First-principles data

Within r²SCAN+rVV10, the yttrium scandium telluride Y6ScTe8 [Fm-3m] is found to have an ε_2 at 0.5 eV excluding the intraband (Drude) term of 14, an ε_2 at 0.75 eV excluding the intraband (Drude) term of 5.6, an ε_2 at 1 eV excluding the intraband (Drude) term of 2.4, an ε_2 at 1.25 eV excluding the intraband (Drude) term of 1.8, an ε_2 at 1.5 eV excluding the intraband (Drude) term of 2.3 and an ε_2 at 2 eV excluding the intraband (Drude) term of 2.2.
the sodium lithium silver chloride Na2LiAg3Cl6 [C2/m] was studied in r²SCAN, where its absolute value of the nuclear quadrupole coupling constant of lithium equals 0.028 MHz and its highest Li NQR frequency equals 0.014 MHz.
the sodium copper oxide Na8Cu5O10 [Cm] was studied in r²SCAN, where its average electron effective mass equals 1.30 m_0.
the lanthanum copper telluride LaCuTe2 [P21/c] was studied in r²SCAN+rVV10, where its 5d orbital population per La atom (occupied states) equals 1.9, its 4f orbital population per La atom (occupied states) equals 0.2, its barycentre of the filled part of the La 4f band referenced to the valence band edge E_v equals -1.67 eV, its 3d orbital population per Cu atom (occupied states) equals 9.8, its barycentre of the filled part of the Cu 3d band referenced to the valence band edge E_v equals -2.49 eV and its 5s orbital population per Te atom (occupied states) equals 1.7.
the sodium niobium oxide Na2Nb4O11 [Cc] was studied in r²SCAN, where its hole effective mass along b equals 2.7 m_0, its hole mass along the a-axis equals 2.9 m_0 and its effective mass of holes along c* equals 30 m_0.
the potassium yttrium actinium oxide K3YAc2O6 [C2/m] was studied in r²SCAN, where its energy separation between the two highest valence bands equals 0.00 eV.
Within r²SCAN, Pd2Pt3Cu intermetallic [P-3m1] (remark: metallic, and in good metals electrons carry most of the heat) is found to have an electronic thermal conductivity from the Wiedemann–Franz law at 300 K of 66 W/(m·K), a ratio of bulk to shear moduli (K/G) of 3.50, a longitudinal wave speed c_L of 4.28 km s⁻¹, a S-wave velocity V_S of 1.95 km s⁻¹, a mean acoustic wave velocity of 2.19 km s⁻¹, a Debye temperature of 267 K and a glass limit of κ_lat of 0.76 W/(m·K).
the actinium ruthenium oxide Ac5Ru2O12 [C2/m] was studied in HSE06, where its calculated band gap equals 1.77 eV.
Within r²SCAN, B2CaIrO6 [R-3] is found to have an average net Bader charge per Ca atom of 1.66 e, an average net Bader charge per Ir atom of 1.90 e, an average net Bader charge per B atom of 2.41 e and an average net Bader charge per O atom of -1.40 e.
Within r²SCAN+U, natrochalcite-type H3NaNi2O10S2 is found to have an average electron effective mass of 14.00 m_0.
Within r²SCAN shifted to the HSE06 gap, CaZnGeO4 [Cmcm] is found to have a direct absorption onset at α = 1 μm⁻¹ of 4.55 eV, a calculated absorption threshold measured from the band-gap energy of 0.32 eV, a direct absorption onset at α = 10 μm⁻¹ of 5.44 eV, a direct absorption coefficient at 589 nm of 0.00 per μm and an ideal solar cell efficiency η (thickness L = 0.5 μm, direct absorption) of 0.0 %.
the mercury rhodium fluoride HgRhF6 [R-3] was studied in HSE06, where its calculated band gap equals 2.15 eV.
C4H12BrP [P63mc] was studied in r²SCAN+rVV10 shifted to the HSE06 gap, where its direct absorption onset at α = 1 μm⁻¹ equals 5.81 eV, its calculated absorption threshold measured from the band-gap energy equals 0.11 eV, its direct absorption onset at α = 10 μm⁻¹ equals 6.36 eV, its direct absorption coefficient at 589 nm equals 0.00 per μm and its ideal solar cell efficiency η (thickness L = 0.5 μm, direct absorption) equals 0.0 %.
Within r²SCAN+U, MgInMoO4 [Imma] is found to have a 2p orbital population per O atom (occupied states) of 5.1 and a barycentre of the filled part of the O 2p band referenced to the valence band edge E_v of -3.38 eV.
Within r²SCAN, Y2Al2Sn intermetallic [P4/mbm] is found to have an intraband plasma frequency of 3.12 eV, an RMS Fermi velocity of 5.26 ×10⁵ m/s, a resistivity–mean free path product (ρλ) of 28.4 ×10⁻¹⁶ Ω m², a minimum unscreened plasma frequency of 2.63 eV, a plasma frequency along the direction where it is highest of 3.34 eV and a ρλ product along the best axis of 26.4 ×10⁻¹⁶ Ω m².
C3H6S4 [P21/c] was studied in r²SCAN+rVV10, where its average net Bader charge per C atom equals -0.22 e, its average net Bader charge per H atom equals 0.10 e and its average net Bader charge per S atom equals 0.01 e.
Within r²SCAN, MnFe5Rh6 intermetallic [Cmmm] is found to have a magnetic moment per atom of 2.27 μ_B/atom.
Within r²SCAN+rVV10, the platinum sulfide PtS2 [R-3m] is found to have a conduction-band effective mass parallel to the ab plane of 0.44 m_0 and a c-axis electron effective mass of 0.49 m_0.
Within r²SCAN, the lithium niobium chloride LiNb3Cl8 [Cmce] is found to have a 4d orbital population per Nb atom (occupied states) of 3.7, a barycentre of the filled part of the Nb 4d band referenced to the valence band edge E_v of -3.31 eV, a 3p orbital population per Cl atom (occupied states) of 5.4 and a barycentre of the filled part of the Cl 3p band referenced to the valence band edge E_v of -4.59 eV.
the calcium copper gold arsenide Ca2CuAuAs2 [P-6m2] was studied in r²SCAN, where its bulk elastic modulus equals 69 GPa.
Hf3Fe8Ir intermetallic [R3m] was studied in r²SCAN, where its nearest-neighbour Fe–Fe distance equals 2.44 Å, its minimum hafnium–iron bond distance d_min equals 2.79 Å and its minimum iron–iridium bond distance d_min equals 2.84 Å.
Within r²SCAN, SmIrSb [Pnma] is found to have an ε_2 at 3 eV excluding the intraband (Drude) term of 13 and an ε_2 at 5 eV excluding the intraband (Drude) term of 10.
Within r²SCAN, L12 Al3Y is found to have a mean Bader atomic volume of yttrium of 15.6 Å3 and a mean Bader atomic volume of aluminum of 20.3 Å3.
Ba2S2Se2Ti [I4/mmm] was studied in r²SCAN+rVV10, where its mean Bader atomic volume of barium equals 26.3 Å3, its mean Bader atomic volume of titanium equals 9.1 Å3, its mean Bader atomic volume of selenium equals 37.5 Å3 and its mean Bader atomic volume of sulfur equals 24.6 Å3.
Within r²SCAN, zircon-type ScPO4 [I41/amd] is found to have a bulk elastic modulus of 171 GPa.
Within r²SCAN+rVV10, Au3Sn2Bi2 intermetallic [C2/m] is found to have a ΔE_f of -0.05 eV per atom.
Ag8In2Ga3 [P2/m] was studied in r²SCAN, where its PDOS(E_F) of silver 4d orbitals per eV per atom of Ag equals 0.051, its PDOS(E_F) of indium 5s orbitals per eV per atom of In equals 0.070, its PDOS(E_F) of indium 5p orbitals per eV per atom of In equals 0.51, its PDOS(E_F) of gallium 4s orbitals per eV per atom of Ga equals 0.096 and its PDOS(E_F) of gallium 4p orbitals per eV per atom of Ga equals 0.33.
Within r²SCAN, Ca2MgIn [Fm-3m] is found to have an elastic constant C11 of 45.1 GPa, an elastic constant C12 of 26.9 GPa and an elastic constant C44 of 38.8 GPa.
Within r²SCAN, YSn2 intermetallic [Cmcm] is found to have a rigidity modulus of 40.3 GPa, an E-modulus of 99.6 GPa, a Poisson ratio of 0.23, a mass per unit volume of 6.85 g/cm³, an incompressibility K of 60.7 GPa and an A^U of 0.53.
Within r²SCAN, B2 RuSc is found to have a real relative permittivity (n² − k²) at 633 nm of 3.7 and an Im(ε) at 633 nm of 6.4.
the holmium nickel silicide Ho3Ni6Si2 [Im-3m] was studied in r²SCAN, where its bare conduction-electron plasma energy E_p equals 1.52 eV, its lowest plasmon frequency equals 15.77 eV, its plasmonic quality factor −ε_1/ε_2 at 633 nm equals 0.44, its solar absorptance at zero transmittance equals 40 %, its visible light transmission (VLT) through a 10 nm film equals 21 % and its mean imaginary dielectric constant ε₂ due to interband transitions at wavelengths of 800 to 2500 nm equals 43.
the cesium calcium cadmium bromide Cs3CaCd2Br9 [P-3m1] was studied in r²SCAN+rVV10 shifted to the HSE06 gap, where its long-wavelength index of refraction equals 1.84, its clamped-ion dielectric permittivity ε(∞) equals 3.40, its refractive index at 589 nm equals 1.89, its static electronic birefringence equals 0.003, its birefringence at 589 nm equals 0.005 and its Abbe number (ν_d) equals 23.